DFT results

Crystal	System	Functional	Remark	Core-level Si 2p3/2 binding energy (from the vacuum level of the adsorbate-free surface, calibrated to one measured line) [eV]	Core-level Si 2p3/2 binding-energy shift (relative to the substrate's own line) [eV]	Initial-state part of the Si 2p3/2 shift (relative to the substrate's own line) [eV]	Final-state (screening) part of the Si 2p3/2 shift (relative to the substrate's own line) [eV]
Cl-terminated Si(111) (one Cl per top-layer Si atom)	surface Si atom (bonded to 3 Si, and to F of the adsorbate; 1.3 Å below the adsorbate-free surface's top heavy atom) beside reacted XeF2 (split into Xe (with no bond to the surface) and 2 × F (on Si)), coverage 0.87 × 10¹⁴ cm⁻²	r2SCAN ΔSCF on r2SCAN+rVV10 geometries	its lab check passed, but had no case like this; other products may be lower	105.82	0.75	0.22	0.53